| Crystal | Space group | Case | Method | Cleavage energy Ecl [J m⁻²] |
|---|---|---|---|---|
| WSTe | #51 | free-standing 2D crystal, 1L nanosheet | HSE06+D3 | 0.36 |